Computed values

O-vacancy–2H complex near the interface of a Si4O5N2 overlayer on Si(001), 0.6 Å deep in Si, measured from interface 2 / HSE06 (remark: one site in one model; one charge is only metastable; a nearby site is lower; a lower state of another sort isn't counted; this method missed its lab check) / ε(+2/0) − E_VBM, Si -0.15 eV / ε(+1/0) − E_VBM, Si -0.88 eV
a Si vacancy near the interface of SiO2 on Si(111), 8.0 Å into the Si from interface 1, at a site bonded to 4 Si / r2SCAN (remark: one site in one model; one charge is only metastable; the same calculation in HSE06 missed its lab check) / ε(+2/+1) − E_VBM, Si -0.31 eV / ε(+1/0) − E_VBM, Si -0.13 eV
interstitial O near the interfaces of the HfO2/SiO2 stack on Si(001), 0.6 Å into Si, measured from interface 1, the upper (001) Si face in contact with SiO2, 2 Si bonds (q = 0), 2 Si bonds (q = -2) / HSE06 (remark: one site in one model; one charge is only metastable; its rebonding leaves an atom further out short of a bond; not converged with the cell's size; its depth differs with its charge; this method missed its lab check) / ε(-1/-2) − E_VBM, Si 1.25 eV / distance of the (-1/-2) trap level below E_C of Si -0.12 eV / defect level (-1/-2) above E_V of a-SiO2 5.11 eV / (-1/-2) charge transition level below the CBM of amorphous SiO2 2.37 eV / defect level (-1/-2) above E_V of a-HfO2 4.45 eV / (-1/-2) charge transition level below the CBM of amorphous HfO2 1.11 eV
hafnium on the silicon site near the HfO2/silicon(001) interface, depth 0.4 Å in the amorphous HfO2 from interface 2, the bottom (001) face of Si against HfO2, site with 2 O + 2 Si neighbours / TASK (remark: one site in one model; one charge is only metastable; includes a wider rearrangement of the stack; the same calculation in HSE06 missed its lab check) / ε(0/-1) − E_VBM, Si 1.44 eV